When AgCo3 [Pmmn] is calculated with PBE, the N(E) within ~0.2 eV of EF is 1.064 states/eV per atom, the spin polarization near the Fermi level is -73.02 % and the maximum atom-resolved spin moment is 1.722 μ_B.

When the anti-CdI2-type Ta2C (11-20) surface (4.6-Å-thick slab) is calculated with PBE, the N(E) within ~0.2 eV of EF is 0.754 states/eV per atom.

When a two-dimensional structure of Hf2SSeTe2 [Cm] (1-layer) is calculated with PBE+D3(BJ) (remark: doubtful), the N(E) within ~0.2 eV of EF is 0.162 states/eV per atom.

When the (11-20) surface of PTaC2 [R3m] (9.1 Å film) is calculated with PBEsol (remark: doubtful: the cells may differ in a second way, such as a distortion that only some of them made, so their differences needn't come from the stated change), the N(E) within ~0.2 eV of EF is 0.433 states/eV per atom.

We ran LDA on the CuH2 (100) surface [P42/mnm] (8.3-Å-thick slab) and found that its N(E) within ~0.2 eV of EF is 0.119 states/eV per atom.

We ran PBE+D3 on a (10-10) film of Mg2ZnO3 (about 10 Å thick ({211} on the underlying cubic axes), with Cu for the outermost Mg) and found that its N(E) within ~0.2 eV of EF is 0.422 states/eV per atom.

We ran r2SCAN on the Cu3Ni2 (110) surface [I4/mmm] (5.3-Å-thick slab) and found that its N(E) within ~0.2 eV of EF is 0.814 states/eV per atom, its spin polarization near the Fermi level is -61.40 % and its maximum atom-resolved spin moment is 0.512 μ_B.

When a (100)-cut slab of WTi2Si6 (approximately 8 Å in thickness, {001}-oriented with respect to the parent tetragonal axes) is calculated with r2SCAN, the N(E) within ~0.2 eV of EF is 0.443 states/eV per atom.

When AlPd4RuI2 [I4/mmm] is calculated with LDA, the N(E) within ~0.2 eV of EF is 0.883 states/eV per atom.

We ran PBEsol on a sheet of NbS2 [R-3m] (3 layers) and found that its N(E) within ~0.2 eV of EF is 0.572 states/eV per atom.

When the MoW2Si6 (001) surface [Fmmm] (13.6-Å-thick slab) is calculated with PBEsol, the N(E) within ~0.2 eV of EF is 0.414 states/eV per atom.

We ran PBE on the (10-10) surface of NbC [P63/mmc] (8.1 Å film) and found that its N(E) within ~0.2 eV of EF is 0.487 states/eV per atom.

We ran r2SCAN on Sn2AgCo [Pmn21] and found that its N(E) within ~0.2 eV of EF is 0.391 states/eV per atom.

When the (110) surface of Mn2AuAl [Pmmm] (6.7 Å film) is calculated with PBE, the N(E) within ~0.2 eV of EF is 0.858 states/eV per atom, the spin polarization near the Fermi level is -57.62 % and the maximum atom-resolved spin moment is 3.417 μ_B.

When the Co2Fe (11-20) surface [P-3m1] (6.2-Å-thick slab) is calculated with revPBE, the N(E) within ~0.2 eV of EF is 1.081 states/eV per atom, the spin polarization near the Fermi level is -68.81 % and the maximum atom-resolved spin moment is 2.917 μ_B.

We ran r2SCAN on a (0001) film of Te (about 14 Å thick, with S for the outermost Te) and found that its N(E) within ~0.2 eV of EF is 0.253 states/eV per atom.

We ran WC on GaRu3 [I4/mmm] and found that its N(E) within ~0.2 eV of EF is 1.179 states/eV per atom and its mean Fermi velocity ⟨vF⟩ is 3.491 10⁵ m/s.

When a sheet of TiMo2VTe8 [Pm] (2 layers) is calculated with LDA, the N(E) within ~0.2 eV of EF is 0.530 states/eV per atom.

We ran PBEsol on the FeCrV2 (110) surface [P4/mmm] (8.1-Å-thick slab) (remark: doubtful) and found that its N(E) within ~0.2 eV of EF is 1.162 states/eV per atom.

We ran PBEsol on the (11-20) surface of NbMoN2 [P-6m2] (8.8 Å film) and found that its N(E) within ~0.2 eV of EF is 0.380 states/eV per atom.

When the rock salt InSe (110) surface [Fm-3m] (4.2-Å-thick slab) is calculated with PBE, the N(E) within ~0.2 eV of EF is 0.513 states/eV per atom.

When the (10-10) surface of Hf2ZrCN2 [P-3m1] (8.4 Å film) is calculated with r2SCAN+rVV10, the N(E) within ~0.2 eV of EF is 0.315 states/eV per atom.

When a (110) film of AuIn (about 8 Å thick, with Ni for the outermost Au) is calculated with PBEsol (remark: doubtful), the N(E) within ~0.2 eV of EF is 0.614 states/eV per atom.

We ran PW91 on the ZnHgCu2 (110) surface [Pmmm] (8.6-Å-thick slab) and found that its N(E) within ~0.2 eV of EF is 0.334 states/eV per atom.